PdGa6Ge2 (P-62m)
functional: r²SCAN
DOS at EF: 0.37 per eV per atom

Cs2NbAtBr5 (Fmm2)
functional: r²SCAN+rVV10
Vzz(Cs): -2.51 ×10²¹ V/m²
Cs quadrupolar asymmetry parameter ηQ: 0.26
magnitude of e²qQ/h at the Cs site: 0.208 MHz
highest ν_NQR(Cs): 0.044 MHz
Vzz(Nb): 11.0 ×10²¹ V/m²
Nb quadrupolar asymmetry parameter ηQ: 0.10

FeRuPt14 (Amm2)
functional: r²SCAN
ΔEf: 0.0 eV atom⁻¹

monoclinic C₄H₆Cl₄N₂Zr (P2₁/c)
functional: r²SCAN+rVV10
ΔEf: -0.7 eV atom⁻¹